Simulation summary

Task: estimate the r²SCAN+rVV10 result for a single Cu adatom on Ir(111) (unreacted with the surface) (remark: this method missed its lab check).
Answer: −E_ads, relative to the free atom (positive for stable adsorption) 3.66 eV